First-principles data

Be2Sn2SbP3 (C2) was studied in r2SCANh, where its net moment equals 0.00 μB per atom.